The Si-Si pair (Si(Al)–Si(Al)) in sapphire (alumina) (charge +1, spin 1/2, about C1 symmetry) was studied in DD-PBE0 on HSE06 geometries (remark: this charge is never the stable one), where its total aluminum spin population equals 0.03 electrons, its total oxygen spin population equals 0.44 electrons and its total silicon spin population equals 0.53 electrons.
The Y-vacancy pair (Y(Al)–Va(N)) in w-aluminum nitride (charge -2, spin 1/2, about Cs symmetry) was studied in DD-PBE0 on HSE06 geometries, where its total aluminum spin population equals 0.50 electrons, its total nitrogen spin population equals 0.24 electrons and its total yttrium spin population equals 0.26 electrons.